Q: What does r2SCAN+U+rVV10 give for CoC2O4·2H2O [C2/c, monoclinic]?
A: The Co phonon band center is 207 1/cm, the H phonon band center is 1705 1/cm, the C phonon band center is 965 1/cm and the O phonon band center is 488 1/cm.